tetragonal ThNF (thorium nitride fluoride) [P4/nmm] | hybrid DFT (HSE06) | formation enthalpy -3.0 eV atom⁻¹
tetragonal V2RuBeP2 [P-4m2] | r2SCAN+rVV10 | formation enthalpy -0.7 eV atom⁻¹
V4Al [I4/mmm] | DFT (r2SCAN) | formation enthalpy -0.2 eV atom⁻¹
cubic LuPb [Pm-3m] | DFT (r2SCAN) | formation enthalpy -0.3 eV atom⁻¹
cubic Ca2OsH6 [Fm-3m] | DFT-PBE | formation enthalpy -0.6 eV atom⁻¹
rhombohedral RbSbF6 (rubidium hexafluoroantimonate) [R-3] | PBE0 | formation enthalpy -2.7 eV atom⁻¹
titanium(IV) oxide(H) | DFT-PBE | formation enthalpy -3.0 eV atom⁻¹ [expt.: TiO2 (rutile, P42/mnm): formation enthalpy = -944 kJ/mol (298 K)]
LiCuS [P63mc] | DFT (r2SCAN) | formation enthalpy -0.8 eV atom⁻¹
cubic Mg2CrO4 [Fd-3m] | r2SCAN+U | formation enthalpy -2.6 eV atom⁻¹
β-tellurium(VI) oxide | r2SCAN+rVV10 | formation enthalpy -1.0 eV atom⁻¹ [expt.: formation enthalpy = -348 kJ/mol, or -0.902 eV/atom (298 K)]
K2Ti2O5 [C2/c] | r2SCAN+U | formation enthalpy -2.9 eV atom⁻¹
monoclinic Cu2SiS3, nonmagnetic calculation | DFT (r2SCAN) | formation enthalpy -0.6 eV atom⁻¹
tetragonal CsCuF5 [P4/mmm] | DFT (r2SCAN) | formation enthalpy -1.9 eV atom⁻¹
LiTbTe2 [P3m1] | DFT-PBE | formation enthalpy -1.3 eV atom⁻¹
rhombohedral PdSnI6 [R3] | r2SCAN+rVV10 | formation enthalpy -0.3 eV atom⁻¹
Eu2CrO4 [I4/mmm] | r2SCAN+rVV10 | formation enthalpy -3.1 eV atom⁻¹